Computed values

With r2SCAN meta-GGA, we obtain for an Ir atom occupying a Co lattice site in L21 AlCo2Ta (1 in 16) a lattice parameter a of 5.948 angstrom, an average nearest-neighbor distance at the 8-coordinate dopant site of 2.626 angstrom and a volume change per atom of 1.349 %.
Calculations on PbSn3F12 in P4/mmm, No. 123 with PET-MAD-S 1.6 (machine-learned potential) (remark: doubtful: the cell and its end members may not have kept one structure) yield a ΔH_mix relative to SnF3 (Fm-3m) and PbF3 (Fm-3m) of -30.35 meV atom⁻¹.
Calculations on a (001)-oriented surface of scheelite-type RbO4I (6.5 Å film) with HSEsol yield an IP of 8.95 eV.
With DFT (PBEsol), we obtain for a (100)-oriented surface of Rh2EuGe2 in I4/mmm, No. 139 (6.2 Å film) a WF of 4.06 eV.
Calculations on the (010) surface of Cd3Hg2Se2Te3 in Cm (6.7 Å film) with HSE06 hybrid DFT yield an E_surf of 0.22 J/m^2.
Calculations on an Y atom occupying a Zr lattice site in V2ZrO7 in Pa-3, No. 205 (1 in 4) with r2SCAN meta-GGA yield a lattice parameter a of 9.002 angstrom, an average nearest-neighbor distance at the 6-coordinate dopant site of 2.241 angstrom and a volume change per atom of 2.978 %.
With r2SCAN meta-GGA, we obtain for a (10-10)-oriented surface of ZrNiAl-type AlPdGd (12.4 Å film) a near-Fermi-level density of states (DOS, window half-width ≈ 0.2 eV) of 0.662 states/eV per atom, an electron spin polarization in an energy window around EF of 15.62 % and a largest local magnetic moment (spin contribution) of 6.930 μB.
Calculations on a (311)-oriented surface of cuprite (Cu2O) (6.4 Å film) with vdW-DF yield a calculated minimum direct energy gap of 0.660 eV. Measurements on bulk Cu2O (Pn-3m) find a band gap of 2.17 eV (300 K, direct).
With DFT (PBEsol), we obtain for the (001) surface of AgAl in Fd-3m (8.0 Å film) an E_surf of 1.19 J/m^2.
Calculations on a neutral Nb-on-Mo antisite defect in MoVNb2 in Fm-3m, No. 225 (32-atom cell, from the pure elements) with HSE06 hybrid DFT (remark: doubtful: it includes the strain energy of another functional's geometry) yield a defect formation energy of 0.35 eV.
With PET-OMAD-S (machine-learned potential), we obtain for Hf3ScGe4Sb4 in I4mm a volume per atom of 20.3 Å3/atom.
With SCAN+rVV10, we obtain for MoFeGa in P-62m (remark: doubtful: the average over energy may be far from the value at the Fermi level itself, and can even change the other way) a near-Fermi-level density of states (DOS, window half-width ≈ 0.4 eV) of 0.506 states/eV per atom.
With vdW-DF, we obtain for a (010)-oriented surface of BiPd2Ca2 in C2/c, No. 15 (8.5 Å film) a WF of 3.14 eV.
Calculations on a neutral Pt-on-Y antisite defect in BiPt2Y2 in P4/mbm, No. 127 (30-atom cell, from the pure elements) with rev-vdW-DF2 (remark: doubtful: it includes the strain energy of another functional's geometry) yield a defect formation energy of 2.98 eV.
With DFT-LDA, we obtain for a Te atom occupying an I lattice site (site 1 of 2) in BiTl2NaI6 in R3, No. 146 (1 in 18) a net spin magnetic moment per cell of 1 μB and a largest local magnetic moment (spin contribution) of 0.242 μB.
With r2SCAN meta-GGA, we obtain for Al3Ga2P4As in Imm2, No. 44 a reciprocal of the direction-averaged inverse hole effective mass of 0.290 m₀.